Simulation summary

TASK run on Al on In's site with added H near the interface of amorphous HfO2 on amorphous In3GaZn2O8, 3.3 Å into the amorphous In3GaZn2O8 from interface 1 (remark: one site in one model; shallow levels aren't counted) finished: thermodynamically stable charge state for all Fermi levels in the gap of amorphous In3GaZn2O8 = 1 e
hybrid DFT (HSE06) run on missing O atom with H added, near the boundary of amorphous Al2O3 on amorphous In3GaZn2O8, depth in a-In3GaZn2O8 = 6.7 Å, relative to interface 2 (remark: one site in one model; shallow levels aren't counted; the passivant doesn't stay bonded at the defect; includes a wider rearrangement of the stack) finished: thermodynamically stable charge state for all Fermi levels in the gap of amorphous In3GaZn2O8 = 3 e